Cu₂SeTe (space group Pmm2)
functional: r²SCAN
near-Fermi-level density of states (DOS, window half-width ≈ 0.4 eV): 0.459 states/eV per atom

titanium nitride (space group I4/mmm)
functional: TPSS
near-Fermi-level density of states (DOS, window half-width ≈ 0.4 eV): 0.422 states/eV per atom

MoS₂TaTe₂ (space group P6̄m2), neutral O interstitial, 24-atom cell
functional: r2SCAN+rVV10
remark: doubtful
near-Fermi-level density of states (DOS, window half-width ≈ 0.4 eV): 0.293 states/eV per atom

Ag2Cu2Al (space group R3m)
functional: revPBE
near-Fermi-level density of states (DOS, window half-width ≈ 0.4 eV): 0.282 states/eV per atom

tin germanide (SnGe) (space group P6₃mc), Sb substituting for Ge, 1 in 18
functional: GGA-PBE
remark: doubtful
near-Fermi-level density of states (DOS, window half-width ≈ 0.4 eV): 0.146 states/eV per atom

scandium silicide (Sc₅Si₃) (space group P6₃/mcm), Ti substituting for Sc (8-fold site), 5% Ti
functional: GGA-PBEsol
remark: doubtful: the average over energy may be far from the value at the Fermi level itself, and can even change the other way
near-Fermi-level density of states (DOS, window half-width ≈ 0.4 eV): 0.744 states/eV per atom

hcp zinc (101̄1), 8.3 Å film
functional: MS2
near-Fermi-level density of states (DOS, window half-width ≈ 0.4 eV): 0.274 states/eV per atom

titanium tantalum oxide (TiTaO₄) (space group I4₁md), Co substituting for Ti, 1 in 6
functional: r²SCAN
near-Fermi-level density of states (DOS, window half-width ≈ 0.4 eV): 0.239 states/eV per atom
spin polarisation of the electronic states near the Fermi level: 55.77 %
total spin magnetic moment of the cell: 6.91 μB
highest spin magnetic moment among all atomic sites: 2.533 μB